Compound & Symmetry & System & Method & Specific surface energy [J/m2] \\
\hline
Au2InGa2Pb & R3m & (01-18) surface & r2SCAN+rVV10 & 0.68 \\
SrPtP & P2$_1$/c & (10$\bar{1}$) surface & r2SCAN & 0.72 \\
Au2Al & Fm-3m & (100) surface & r2SCAN+rVV10 & 1.23 \\
Zr2Ir & I4/mmm & (105) surface & PBE & 1.75 \\
Mg2BeCl6 & P-31m & (11-21) surface & r2SCAN+rVV10 & 0.18 \\
TaIr & P4/mmm & (112) surface & PBE & 2.59 \\
LaNiIn & P$\bar{6}$2m & (11$\bar{2}$0) surface, non-spin-polarized & r2SCAN & 1.08 \\
Cs$_2$KPd$_2$ & R$\bar{3}$ & (10$\bar{1}$1) surface, alternative termination & r2SCAN & 0.21 \\
PtZn & Pm-3m & (211) surface & r2SCAN & 1.38 \\
Sr2Pd2Al & Immm & (001) surface & PBE & 0.55 \\
La3SnN & Pm-3m & (111) surface & r2SCAN+rVV10 & 1.22 \\
PtSi51 & P1 & (011) surface & r2SCAN & 1.57 \\